Computed values

Formula & Symmetry & Method & Remark & Highest Γ-point phonon frequency [1/cm] \\
\hline
Ga5P2As2Sb & Imm2 & GFN1-xTB (tight binding) & without LO-TO splitting & 314 \\